CuFeO₃SSr₂(100) (space group #129) (7.7 Å thick) was studied in HSE03 (remark: doubtful: this k-mesh is coarse for a metal), where its electron affinity χ equals 2.74 eV.

A neutral Ru vacancy (site 2 of 8) in W3MoRu12 (space group Pmm2) (32-atom cell) was studied in GGA-PBEsol, where its D(E) averaged from about 0.4 eV below to about 0.4 eV above EF equals 0.975 states/eV per atom.

A neutral vacancy on the P sublattice in IrMgP (space group #62) (supercell size: 24 atoms, reference: pure elements) was studied in PET-OMat-S (machine-learned potential), where its ΔEf equals 0.93 eV.

The (100) surface of PtPd3Ni4 (space group I4/mmm) (3.8 Å film) was studied in GGA-PBEsol, where its magnetization M equals 0.57 μ_B/atom.

Substitutional Ag on the Ta site in B-O₅Ta₂ (1 out of 8) was studied in HLE16, where its theoretical width of the largest electronic gap close to EF equals 2.244 eV and its theoretical E_LUMO − E_HOMO equals 0.219 eV. As measured, undoped O5Ta2 (phase not stated) has a band gap of 3.9 eV.

Hg₂S₃SeZn₂ (space group #6) was studied in r²SCAN, where its a-axis length equals 6.989 Å, its cell length b equals 4.034 Å and its lattice parameter c equals 7.046 Å.

Within r2SCAN+rVV10, F₄K₂Ni(001) (space group #139) (13.0 Å thick) (remark: not the ground state) is found to have an electron affinity χ of 1.80 eV.

AgZn₂Zr(110) (space group #225) (9.0 Å thick) was studied in r2SCAN+SOC, where its surface energy equals 1.39 J/m².

CGeNb₃ (space group #63) was studied in MS-B86bl, where its atomic volume equals 14.7 Å³ per atom.

Within r²SCAN, F₆KMnRb (space group #216) is found to have an atomic volume of 15.9 Å³ per atom.

Substitutional As on the Si site in Cu₃Si₂Sr (space group #194) (1 out of 12) was studied in vdW-DF3-opt1 (remark: doubtful: it includes the strain energy of another functional's geometry), where its ΔE_sub equals -0.27 eV.

Within WC, Ba₂Ga₆PdPt(11-20) (space group #166) (13.1 Å thick) is found to have a work function φ of 3.40 eV.